At the LAK on r²SCAN geometries level, an O atom (bonded to 2 In and 1 Ga; 3.77 Å from the defect) at an O vacancy holding two H (charge +2; as one H on metal and a hydroxyl; the missing O was bonded to 2 Ga and 1 Zn; nearest metals Ga at 1.7 Å, Ga at 1.9 Å, In at 4.0 Å, Ga at 4.0 Å and Zn at 4.2 Å) in amorphous InGaZnO4 with a low mass density of 5.24 g cm⁻³ (remark: such values missed their lab check; a learned potential made the glass) shows a ¹⁷O quadrupole coupling C_Q (eQV_zz/h) of 4.35 MHz.
According to r²SCAN, an O atom (bonded to 1 In and 3 Zn; to 2 In and 2 Zn without the defect; 3.05 Å from the defect) at an O vacancy holding two H (charge 0; as two H on metals; the missing O was bonded to 3 In and 1 Zn; nearest metals In at 2.1 Å, Zn at 2.3 Å, In at 2.5 Å, In at 2.6 Å and Zn at 3.4 Å) in amorphous In-Ga-Zn oxide (In:Ga:Zn = 1:1:2) (remark: such values missed their lab check; a learned potential made the glass; includes a lasting rearrangement of the glass) has a ¹⁷O quadrupole coupling C_Q (eQV_zz/h) of -2.83 MHz and an electric-field-gradient (EFG) asymmetry η of 0.34.
According to LAK on r²SCAN geometries, an O atom (bonded to 4 In; 2.63 Å from the defect) at interstitial H (charge -1; as a hydroxyl; nearest metals In at 2.6 Å, In at 2.7 Å, In at 2.8 Å, In at 2.9 Å and In at 3.0 Å) in non-crystalline In2O3 (remark: such values missed their lab check; a learned potential made the glass; metals trap two of the electrons, and in HSE06 such forms are almost never as stable as charge +1; includes a lasting rearrangement of the glass) has a ¹⁷O quadrupole coupling C_Q (eQV_zz/h) of -2.34 MHz.